Calculated properties

[RPBE on rescaled r2SCAN geometries] Ti in P63/mmc, free-standing 0.87 nm diameter [2-1-10] nanowire, 10 atoms per repeat, 300 K, current along the wire (remark: not checked against measurements; functionals differ widely on its moments): ballistic quantum conductance at ΔEF = -0.2 eV = 5.57 G₀, ballistic quantum conductance at ΔEF = -0.1 eV = 6.29 G₀, ballistic quantum conductance at ΔEF = +0.1 eV = 5.60 G₀, ballistic quantum conductance at ΔEF = +0.2 eV = 5.31 G₀
[DFT-r2SCAN] beta-Ga₂O₃ in C2/m, carbon replacing oxygen neighboring carbon replacing oxygen (C_{O}–C_{O}), charge +1, at a 3-fold site of O, Ci symmetry, local vibrational mode: the only one, mainly a stretch of C-C (remark: its lab check passed, but had no case like this): harmonic vibrational wavenumber = 1641 cm^-1, harmonic wavenumber for ¹²C → ¹³C isotopic substitution at both C sites of the defect = 1577 cm^-1
[PBE0-D3(BJ)//ωB97X-D3(BJ)] gas-phase dissociation Mg(EtCp)(OH) → Mg(OH) + EtCp (remark: not checked against measurements): bond dissociation energy D_0 = 3.31 eV
[HSE06 on r2SCAN geometries] As1 Ga1 in F4̄3m, O interstitial at the As core of the perfect 60° dislocation, Burgers vector 1/2⟨110⟩, line along ⟨110⟩, glide plane (111), core structure: glide set, with a 5/7 ring and a single period, one defect per 16.0 Å of line (remark: the same calculation in r2SCAN missed its lab check in Si): Eb to the dislocation (q = 0, Eb > 0 attractive) = 1.07 eV